Computed values

Calculations on ScBr2Cl (C2/m, No. 12) with HSE06+D3 yield a theoretical density of 3.243 g/cm^3, an average distance from each atom to its closest neighbor of 2.571 Å, an a of 6.712 Å, a b-axis lattice constant of 11.31 Å, a unit-cell parameter c of 6.826 Å and an interaxial angle β in the conventional cell of 108.3 degrees. Calculations on W5Cu (Cmmm) with r2SCAN yield a theoretical density of 17.61 g/cm^3, an average distance from each atom to its closest neighbor of 2.696 Å, an a of 4.502 Å, a b-axis lattice constant of 9.147 Å, a unit-cell parameter c of 4.501 Å and a ⟨dNN⟩ (Cu site, 14-fold coordination) of 2.899 Å.